Computed values

With DFT (r2SCAN), we obtain for Mn2HfZr2S8 in C2/m a total magnetic moment per atom of 0.77 μ_B/atom.

With DFT-PBEsol, we obtain for the (11-20) surface of TaCrB4 in P6/mmm (9.2 Å film) a total magnetic moment per atom of 0.04 μ_B/atom.

Calculations on a (0001) film of CrCo3 (about 8 Å thick, with Fe for the outermost Co) with DFT (LDA) (remark: doubtful) yield a total magnetic moment per atom of 0.61 μ_B/atom.

Calculations on SmCuO2 in R-3m with HSE12s yield a total magnetic moment per atom of 1.25 μ_B/atom.

With hybrid DFT (HSE06), we obtain for the (1 1 0) MnPd4Al5 surface in P4/mmm (film 8.5 angstroms in thickness) a total magnetic moment per atom of 0.38 μ_B/atom.

With DFT-PBEsol, we obtain for CuMnGaS3 in P1 a total magnetic moment per atom of 0.83 μ_B/atom.

With DFT-PBEsol, we obtain for a (100) film of Fe3Ir (about 8 Å thick ({0001} on the underlying hexagonal axes), with Ru for the outermost Fe) a total magnetic moment per atom of 0.17 μ_B/atom.

With hybrid DFT (HSE06), we obtain for the (0 0 1) FeCo4Ni4 surface in I4/mmm (film 5.2 angstroms in thickness) (remark: doubtful: the run may have ended in a false, metastable or unconverged electronic or spin state) a total magnetic moment per atom of 1.65 μ_B/atom.

With HSE12s, we obtain for the (11-20) surface of YCr2O6 in P-31m (9.8 Å film) a total magnetic moment per atom of 0.33 μ_B/atom.

Calculations on the (1 0 1) Nb5Cr4Al surface in P4/mmm (film 12.2 angstroms in thickness) with hybrid DFT (HSE06) yield a total magnetic moment per atom of 0.50 μ_B/atom.

Calculations on a 2D form of CrSeBr (chromium selenide bromide) in P3m1 (3 layers thick) with rVV10 yield a total magnetic moment per atom of 1.00 μ_B/atom.

Calculations on the (10-10) Fe2Co2PtNi surface in P-3m1 (film 3.5 angstroms in thickness) with DFT (r2SCAN) yield a total magnetic moment per atom of 1.89 μ_B/atom.